Computed values

Compound	Symmetry	Case	lab value	Functional	Remark	Result
Mg2CrFeAl2O8	Imm2, no. 44	-	-	optPBE-vdW	not the ground state	density of states within about 0.4 eV of the Fermi level 0.363 states/eV per atom; spin polarisation near the Fermi level -5.97 %; largest spin moment on one atom 3.820 μB
indium gallium selenide In7GaSe8	-	Se_{In}^0 defect (site 1 of 3) in a sheet, 32-atom cell	-	r2SCAN+D3(BJ)	-	net spin moment of the cell 1 μB; largest spin moment on one atom 0.429 μB
A15 Mo3Ge	Pm-3n, no. 223	Zn_{Mo} defect, 1 in 24	-	LDA	-	density of states within about 0.4 eV of the Fermi level 0.540 states/eV per atom
BaPt2GeBi	P2_1/m, no. 11	(010) face, 9.3 Å film	-	HSE06	-	work function 3.47 eV
intermetallic Mg8Ga	I4/mmm, no. 139	Cd_{Ga} defect, 1 in 8	-	HSE06	-	substitution energy 0.11 eV
Y3ScIn4N8	Cm	-	-	HSE06	-	calculated widest gap near the Fermi level 2.114 eV; calculated gap between filled and empty levels 2.114 eV
ε-Cu3Sn	Pmmn, no. 59	(001) face, 4.8 Å film	-	r2SCAN	-	surface energy 0.81 J/m²
HfZrSeTe3	Cm, no. 8	2D sheet, 1 layer	-	r2SCAN	-	calculated band gap 0.00 eV
intermetallic V4Mo	R-3m, no. 166	(0001) face, 4.3 Å film	-	r2SCAN	-	surface energy 3.00 J/m²
silver chloride AgCl	P4_2/mnm, no. 136	(100) face, 14.1 Å film	AgCl (Fm-3m): ionisation energy 7.55 eV (UPS)	HSE06	-	ionization energy 6.84 eV
intermetallic NbNiSn	F-43m, no. 216	(110) face, 10.5 Å film	-	optB86b-vdW	-	work function 4.70 eV
CsTiO6I	P312, no. 149	-	-	r2SCAN+D3(BJ)	-	calculated smallest direct gap 2.531 eV
intermetallic HfV2Ag2	Cmcm, no. 63	-	-	r2SCAN	-	volume 16.7 Å³ per atom
LaW8C9	R3m	far pair	-	PBEsol	doubtful	interaction energy of the pair (negative for attraction) -0.772 eV
CdI2-type SiS2	-	2D sheet, 1 layer	-	rMS-RPBEl	-	hole mass (harmonic mean over directions) 0.338 m_e
CeRh3B2	P6/mmm	neutral Ce vacancy, 36-atom cell, from the pure elements	-	r2SCAN	doubtful	formation energy 3.11 eV
intermetallic PtAu8	I4/mmm, no. 139	(001) face, 4.1 Å film	-	PBEsol	-	surface energy 1.35 J/m²
intermetallic TiMo3	Fm-3m, no. 225	(110) face, 4.4 Å film	-	r2SCAN	-	mean distance to the nearest neighbour 2.559 Å; distance between the film's outermost nuclei 2.390 Å; shortest distance between two atoms 2.513 Å
zirconium zinc selenide Zr3Zn4Se	I4/mcm, no. 140	In_{Zn} defect, 1 in 16	-	PET-OMat-S (machine-learned potential)	-	substitution energy 0.34 eV
Fr2AsCl5	I4mm, no. 107	Te_{Cl} defect (site 2 of 2), 1 in 20	-	r2SCAN	-	net spin moment of the cell 1 μB; largest spin moment on one atom 0.505 μB
intermetallic Ni7Al	I4/mmm, no. 139	(100) face, 5.2 Å film	-	PBEsol	-	surface energy 2.63 J/m²
titanium selenide Ti3Se	Cmcm, no. 63	(010) face, 14.1 Å film	-	r2SCAN	-	calculated band gap 0.00 eV
intermetallic MgAg8Sn2	C2/m, no. 12	(100) face, 14.6 Å film	-	PET-OMat-S (machine-learned potential)	-	surface energy 0.58 J/m²
intermetallic Sr2Zn4InAl3	P-4m2, no. 115	Al_{Zn}^0 defect (site 1 of 3), 30-atom cell	-	r2SCAN	-	mean outward shift of the defect site's first shell of neighbours 0.060 Å; largest shift of a host atom 0.062 Å